GAM run on Ti4C2AsSe (P-6m2) finished: volume = 13.3 Å³/atom